Computed values

Within r2SCAN-D4 on a saddle from the learned potential OrbMol-v2, the gas-phase ligand-exchange reaction Ru(CH3)F4 + Al(CH3)3 → Ru(CH3)2F3 + Al(CH3)2F (remark: not checked against measurements; DFT didn't confirm this saddle) is found to have a transition-state electronic energy relative to the separated reactants (quartet path) of -128.4 kJ/mol.

Within HSE06, interstitial O near the interface of amorphous ZrO2 on amorphous Al2O3 (2.6 Å into the amorphous Al2O3 from interface 2, bonded to 2 Al + 1 O at charge +2, bonded to 3 Al at charge -2) (remark: one site in one model; a metastable level; the defect moves or rebonds away from this site; not converged with the cell's size; its depth differs with its charge; this method missed its lab check) is found to have an ε(-1/-2) − E_VBM, a-ZrO2 of 1.76 eV, an Ec − E(-1/-2), amorphous ZrO2 of 3.30 eV, an ε(-1/-2) − E_VBM, a-Al2O3 of 1.45 eV and an Ec − E(-1/-2), amorphous Al2O3 of 3.99 eV.

Within LAK on r2SCAN geometries, a Ga atom (bonded to 5 O; 3.94 Å from the defect) at an O vacancy holding one H (charge +1; as H on metal; the missing O was bonded to 3 Ga; nearest metals Ga at 1.9 Å, Ga at 2.0 Å, Ga at 2.4 Å, Ga at 2.8 Å and Ga at 3.6 Å) in Ga2O3 in the amorphous state (remark: such values missed their lab check; a learned potential made the glass) is found to have a ⁷¹Ga quadrupole coupling C_Q (eQV_zz/h) of 13.3 MHz.

Sb(Y) in cubic yttrium(III) oxide (on the Y site with 6 O neighbours at a mean 2.28 Å, net spin 0 μB at charge -2 and 1 μB at charge -3) was studied in DD-r2SCAN (remark: a lower electronic state was found; it has rearranged away from the named sites; one charge is never the lowest (negative U); one vibration describes it poorly; the host also self-traps holes; such values missed their lab check), where its PL band width W(0 K) for hole capture by the -3 state equals 0.44 eV.

Within r2SCAN ΔSCF on HSE06 geometries, an O atom (bonded to 2 Ge at 1.69 to 1.88 Å with an angle of 122°; 1.9 Å from the defect's centre; 5.3 Å into the amorphous GeO2 from the interface) at a Ge dangling bond (backed by three O) (charge -1; 3.4 Å into the amorphous GeO2 from the interface) in a stack of GeO2 on (001) germanium (remark: atoms' shifts narrowly missed their lab check; one small model of the interface) is found to have a XPS binding-energy shift of O 1s from the same atom's defect-free value of -1.89 eV.

An O atom (bonded to 2 Ga and 1 Zn; 3.98 Å from the defect) at an O vacancy (charge 0; the missing O was bonded to 2 Ga and 1 Zn; nearest metals Ga at 1.2 Å, Ga at 1.5 Å, Zn at 2.7 Å, Ga at 3.5 Å and Zn at 3.6 Å) in amorphous GaZnO_x (Ga/Zn = 2/1) was studied in HSE06 on r2SCAN geometries (remark: such values missed their lab check; a learned potential made the glass; includes a lasting rearrangement of the glass), where its ¹⁷O QCC (C_Q) equals 6.16 MHz.

Within optB88-vdW//rev-vdW-DF2, the splitting of RuH2(PF3)4* into RuH2(PF3)3* and PF3* on the aluminum-terminated (100) face of RuAl already carrying 13.6 adsorbed hydrogen atoms per square nanometer (1.61 nm² cell) (remark: the same calculation in rev-vdW-DF2 missed its lab check on clean surfaces' barriers; only an estimate, as no saddle converged; the clean surface's value is doubtful) is found to have a change in transition-state energy from the clean surface, with both energies relative to the gas of -0.14 eV.

Within PBEsol, wurtzite ZnO with Na on 25% of the cation sites and Al on 25% of the cation sites (stress-free, one quasi-random Zn24Na12Al12O48 cell, uniform polarization reversal through the layered hexagonal structure) (remark: the same calculation in r2SCAN+rVV10 missed its lab check; real films switch at far lower fields) is found to have an intrinsic Ec from the steepest slope of the path (forward) of 15.3 MV/cm and a backward intrinsic coercive field (maximum-slope estimate from the switching path) of 16.2 MV/cm.

Within r²SCAN, O at the Σ5 (001) twist grain boundary in fcc Rh (substituting for Rh 0.4 Å from the boundary plane, one solute atom per 0.72 nm²) (remark: this method missed its lab check; the solute relaxes over 1 Å off that site) is found to have a segregation energy relative to an interstitial site in bulk Rh (negative = favorable segregation) of -1.04 eV.

The band of the rock of CH3 bonded to C (mixed with the rock of CH2 bonded to C and O; the highest in wavenumber of 3 such; 3 modes per cell) at the reacting site after the step O-H* + Hf(OEt)4 → O-Hf(OEt)3* + EtOH on (101)-oriented alpha-cristobalite SiO2 with 4.9 Q3 Si-OH surface sites per nm² (1.6 nm² cell) was studied in PBEsol (remark: not checked against measurements; the product may have lower forms; rough, from few k-points), where its in-plane IR intensity per cell (x + y) equals 290 km/mol.

Within PBEsol, the band of the free N-H stretch of hydrogen-bonded NH2 bonded to Si (one mode per cell) at the reacting site after the step N-HfCl2(NH2)* + NH3 → N-HfCl(NH2)2* + HCl (earlier: HfCl4 binds at N-H and loses Cl as HCl, then NH3 replaces the grafted group's Cl with NH2, releasing HCl) on β-Si3N4(0001) with NH2 and NH coverages of 6.0 and 6.0 nm⁻² (1.5 nm² cell) (remark: the product may have lower forms) is found to have a mean length of the bonds involved in the stretch of 1.022 Å.

H(Sb) in Al8SbAs7 (F-43m) (an ordered alloy, with the pure elements as reservoirs) was studied in rev-vdW-DF2 with HSE06 band edges (remark: not checked against measurements), where its formation energy ΔEf with the Fermi level at the center of the bandgap equals 1.96 eV and its ground-state defect charge for EF − EV = Eg/2 equals 0.00 e.

An O atom (neighbours Ga at 1.87 Å (which has 4 O), Ga at 1.88 Å (4 O), Ga at 2.03 Å (3 O); 2.61 Å from the defect) at an O vacancy holding one H (charge -1; as H on metal; the missing O was bonded to 2 Ga and 1 Zn; nearest metals Ga at 1.7 Å, Ga at 2.0 Å, Zn at 2.2 Å, Ga at 3.6 Å and Ga at 3.6 Å) in amorphous GaZnO_x (Ga/Zn = 1/1) was studied in r²SCAN (remark: not checked against measurements; a learned potential made the glass; metals trap two of the electrons; without the cell's charged background, about 0.2 eV higher per unit of positive charge; with the core hole its sign may differ), where its initial-state ΔBE(O 1s) vs. the O mean in the defect-free film equals -0.12 eV and its initial-state O 1s core-level shift (CLS) from the same atom's binding energy in the pristine structure equals -0.47 eV.

outward migration of atomic carbon at the scandium-terminated (010) surface of ScSi (axes c < a < b, 1.7 C atoms/nm², from its most stable site 2.15 to 4.3 Å deep to that up to 2.15 Å deep) was studied in rev-vdW-DF2 + harmonic transition-state theory (remark: not checked against measurements; run without spin, though it may be magnetic), where its log₁₀[k(200 °C)/s⁻¹] equals -4.1, its log₁₀[k(300 °C)/s⁻¹] equals -1.1 and its log₁₀[k(400 °C)/s⁻¹] equals 1.0.

Within HSE06 on r2SCAN geometries, a Zn atom (bonded to 4 O; 3.70 Å from the defect) at an O vacancy holding one H (charge +1; as H on metal; the missing O was bonded to 1 In and 3 Zn; nearest metals Zn at 1.8 Å, In at 2.1 Å, Zn at 2.5 Å, Zn at 2.6 Å and Zn at 2.9 Å) in amorphous InZnO_x (In/Zn = 1/3) (remark: such values missed their lab check; a learned potential made the glass) is found to have a C_Q(⁶⁷Zn) of -24.0 MHz.

Within r2SCAN on r2SCAN+rVV10 geometries, an N atom (in C9H17HfN2; bonded to 2 C and Hf; one of 2 alike) of reacted HfCp(NMe2)3 (split into C9H17FHfN2 (with F from the slab, with no bond to the surface) and C2H6N (on Si)) on Si(100)-(2×1) with the dangling bond of every dimer atom saturated by one F (coverage 0.85 per nm²) (remark: other products may be lower) is found to have a Bader charge on N in the ground state of -1.30 e, a QTAIM charge of N in the presence of the core hole, including the hole's charge of -1.20 e, a change in adsorbate Bader electron population from the ground state to the core-hole state (overestimates electron transfer) of 0.13 and a range of initial-state N 1s core-level shifts among like atoms (max − min) of 0.19 eV.

P on Se's site next to Re on W's site in 2H-WSe2 (P63/mmc) (2H polytype, at the measured lattice, charge 0, Cs symmetry, local vibrational mode: the 2nd highest of 3) was studied in RPBE, where its mode frequency (harmonic) equals 330 cm⁻¹.

Within optB88-vdW//rev-vdW-DF2, the reaction Si2H6* → 2 SiH3* on Si-terminated CoSi2(111) precovered with 3.4 (EtCp) per nm² (1.49 nm² cell) (remark: the same calculation in rev-vdW-DF2 missed its lab check on clean surfaces' barriers; the layer has a lower arrangement that the search missed; DFT didn't follow the whole path) is found to have an activation energy from the adsorbed reactant of 2.21 eV and an ETS relative to the gas-phase reactant of 1.70 eV.

the product complex for the gas-phase ligand-exchange reaction Rh(C2H5)2Cl + Zn(C2H5)2 → Rh(C2H5)3 + Zn(C2H5)Cl (singlet) was studied in ωB97X-D3(BJ), where its Mayer bond order of the additional Rh–H bond between the two reactants equals 0.19, its r_C–Zn (extra reactant–reactant bond) equals 2.57 Å, its Mayer bond order of the additional C–Zn bond between the two reactants equals 0.17 and its Hirshfeld fragment charge (first reactant) equals -0.16 e.

The Cl(O)–Sr(Zr) pair in monoclinic zirconium oxide (in its lowest form at each charge) was studied in HSE06 (remark: the supercell may bias an open shell's anisotropy; unreliable, as a carrier is only weakly bound; not checked against measurements), where its ε(-1/-2) − E_VBM at ΔV/V = -1.5% (hydrostatic) equals 5.124 eV, its ε(-1/-2) − E_VBM at ΔV/V = +1.5% (hydrostatic) equals 5.042 eV, its thermodynamic transition level ε(-1/-2) relative to the valence band maximum under -2% biaxial strain in the (001) plane equals 5.184 eV, its thermodynamic transition level ε(-1/-2) relative to the valence band maximum under +2% biaxial strain in the (001) plane equals 5.013 eV, its (-1/-2) charge transition level above the VBM at -1% strain under uniaxial stress along [100] equals 5.116 eV and its (-1/-2) charge transition level above the VBM at +1% strain under uniaxial stress along [100] equals 5.033 eV.

Within B3LYP-D4/C-PCM, the aqueous reaction of OH⁻ and N(CH3)4⁺ with Si(OH)3-NHSi(OH)3 (a model cluster for Si3N4) that breaks the Si–N bond (3 further explicit waters, etchant at 1 mol/L, its parts already together, associative path) (remark: this method missed its lab check; ωB97M-V's Si-N barriers are far below those from measured etch rates) is found to have a Gibbs free energy increase at 25 °C between the two points that define the ωB97M-V barrier of 72.3 kJ mol⁻¹.

A C atom (bonded to H, 2 C and Ru; one of 5 alike) of intact adsorbed Ru(EtCp)2 on bare Ru(0001) (coverage 0.99 per nm²) was studied in RPBE ΔSCF on r2SCAN+rVV10 geometries (remark: not checked against measurements; at best metastable, as a reacted form is lower; the hole is probably overscreened in this small cell; a charge-transfer final state, so the main line may lie higher), where its core-level C 1s binding-energy shift (relative to C bonded to H, 2 C and Ru in gaseous Ru(EtCp)2, a mean over 5 such atoms, after adding the adsorbate-free surface's work function) equals 0.35 eV.

Within PW6B95-D3(BJ)//ωB97X-D3(BJ), the reactant complex of the gas-phase protolysis Rh(EtCp)(CO)2 + HCOOH → Rh(HCOO)(CO)2 + EtCpH (singlet; EtCpH: 1-ethylcyclopentadiene) (remark: not checked against measurements) is found to have an enthalpy change from the free reactants at 298 K of -27.5 kJ mol⁻¹.

Within LAK on r2SCAN geometries, an In atom (bonded to 6 O; 3.97 Å from the defect) at an O vacancy (charge +2; the missing O was bonded to 2 Ga and 1 Zn; nearest metals Ga at 2.0 Å, Zn at 2.5 Å, Zn at 3.1 Å, Ga at 3.2 Å and Zn at 3.4 Å) in a-In–Ga–Zn–O with cation ratio In:Ga:Zn = 1:3:6 (remark: such values missed their lab check, which had only other elements; a learned potential made the glass; includes a lasting rearrangement of the glass) is found to have a ¹¹⁵In quadrupolar coupling constant C_Q of 152 MHz.